compound & symmetry & theory & arithmetic mean of the Voigt and Reuss shear moduli [GPa] & modulus of elasticity (Hill average) [GPa] & Poisson's ratio from the Hill-averaged bulk and shear moduli & Vickers hardness (empirical model) [GPa] & longitudinal wave velocity of the polycrystalline aggregate [km/s] & polycrystalline shear wave velocity [km/s] \\
\hline
ordered AlAs$_{0.25}$Sb$_{0.75}$ & Cm & SevenNet-0 (machine-learned potential) & 19.46 & 51.94 & 0.334 & 2.939 & 4.411 & 2.202 \\